NdHfSbO6 (space group P312); HSE06 (remark: 4f levels left out); calculated bandgap energy: 5.24 eV